When monoclinic NaOH [P21/m] is calculated with GGA-PBEsol, the calculated lowest direct band-gap energy E_dir is 2.960 eV.
We ran GGA-PBE on the neutral V_N defect (next to 3 Ge) in Ge3Si3N8 [R3] (28-atom supercell) and found that its average nearest-neighbor outward relaxation at the defect site is -0.129 Å and its maximum displacement of a host atom from its unrelaxed position is 0.130 Å.
When a free-standing 2D crystal of HfZr2SnS8 [Cm] (2-layer stack) is calculated with r²SCAN+D3(BJ), the EA is 5.6 eV.
When HfTeSe [P3m1] is calculated with LDA, the density of states within about 0.4 eV of the Fermi energy is 0.224 states/eV per atom.
When a neutral Si vacancy (next to 1 Si and 3 Sn) in SnSi3 [P3m1] (36-atom cell, Si-rich) is calculated with GGA-PBEsol (remark: doubtful), the E_form is 0.8 eV.
When Cu2InGaO4 [Pnnm] is calculated with GGA-PBE, the Hill shear modulus is 44.91 GPa, the E_VRH is 121.0 GPa and the Hill-averaged Poisson ratio is 0.347.
We ran GGA-PBEsol on a neutral P vacancy in GaAlNP [R3m] (52-atom cell) and found that its density of states within about 0.4 eV of the Fermi energy is 0.122 states/eV per atom.
We ran r²SCAN on a (100)-oriented surface of Ti2Mo2CN [Imm2] (8.4 Å slab) and found that its density of states within about 0.2 eV of the Fermi energy is 0.670 states/eV per atom.
We ran r²SCAN on a (11-20)-oriented surface of MgCdTe2 [R3m] (6.9 Å slab) and found that its surface energy per unit area is 0.3 J m-2.
When a (100)-oriented surface of TiSiO4 [Cmmm] (12.6 Å slab) is calculated with GGA-PBE, the surface energy per unit area is 0.5 J m-2.
We ran HSE06@PBE on a free-standing 2D crystal of CdI2-type MgI2 (2-layer stack) and found that its EA is 2.4 eV.
When the Zn_Ga defect (site 1 of 2) in InGaAs2 [Amm2] (sublattice concentration 1/8) is calculated with GGA-PBE, the energy of substitution is 0.7 eV.